Computed values

1. MgHg2Se3 (#44): phonons at Γ and the response to a field (r2SCAN+rVV10) zero-frequency dielectric constant ε(0) given to AMSET 15.8, ħω_po 16 meV
2. BaAgSeF (#129), temperature: 300, bands: hse06, carriers: electrons, doping: 19: phonons at Γ and the response to a field (r2SCAN) zero-frequency dielectric constant ε(0) given to AMSET 14.1, ħω_po 24 meV
3. ordered CuGaTe1.5Se0.5 (#5): phonons at Γ and the response to a field (r2SCAN) zero-frequency dielectric constant ε(0) given to AMSET 13.4, ħω_po 26 meV
4. ordered Mg0.2Cd0.8S (#82): phonons at Γ and the response to a field (r2SCAN+rVV10) zero-frequency dielectric constant ε(0) given to AMSET 8.2, ħω_po 38 meV
5. IrTe6I3 (#167): phonons at Γ and the response to a field (r2SCAN+rVV10) zero-frequency dielectric constant ε(0) given to AMSET 24.5, ħω_po 13 meV
6. HgZn2Te3 (Cc): phonons at Γ and the response to a field (r2SCAN+rVV10) zero-frequency dielectric constant ε(0) given to AMSET 13.4, ħω_po 16 meV
7. ZnInGaTe4 (#82): phonons at Γ and the response to a field (r2SCAN) zero-frequency dielectric constant ε(0) given to AMSET 11.7, ħω_po 22 meV
8. ordered Mg0.5Hg0.5Te (#160): phonons at Γ and the response to a field (r2SCAN) zero-frequency dielectric constant ε(0) given to AMSET 13.6, ħω_po 15 meV
9. Mg2CdSe3 (#36), temperature: 900, bands: hse06, carriers: holes, doping: 19: phonons at Γ and the response to a field (r2SCAN+rVV10) zero-frequency dielectric constant ε(0) given to AMSET 7.5, ħω_po 32 meV
10. LiZn2InTe4 (#121): phonons at Γ and the response to a field (r2SCAN+rVV10) zero-frequency dielectric constant ε(0) given to AMSET 9.9, ħω_po 23 meV
11. diantimony tritelluride (#62), temperature: 600, bands: hse06, carriers: electrons, doping: 19: phonons at Γ and the response to a field (r2SCAN+rVV10) zero-frequency dielectric constant ε(0) given to AMSET 97.2, ħω_po 15 meV
12. SrAgTeF (#129): phonons at Γ and the response to a field (r2SCAN) zero-frequency dielectric constant ε(0) given to AMSET 13.4, ħω_po 24 meV
13. Zn3SeS2 (#9), temperature: 900, bands: hse06, carriers: holes, doping: 19: phonons at Γ and the response to a field (r2SCAN) zero-frequency dielectric constant ε(0) given to AMSET 8.9, ħω_po 38 meV
14. Ag2MgGeO4 (#7), temperature: 600, bands: hse06, carriers: electrons, doping: 19: phonons at Γ and the response to a field (r2SCAN) zero-frequency dielectric constant ε(0) given to AMSET 9.0, ħω_po 42 meV
15. Ba2BiInS5 (#36): phonons at Γ and the response to a field (r2SCAN+rVV10) zero-frequency dielectric constant ε(0) given to AMSET 23.5, ħω_po 26 meV
16. AgCdGaTe3 (#9), temperature: 300, bands: hse06, carriers: electrons, doping: 19: phonons at Γ and the response to a field (r2SCAN+rVV10) zero-frequency dielectric constant ε(0) given to AMSET 11.9, ħω_po 20 meV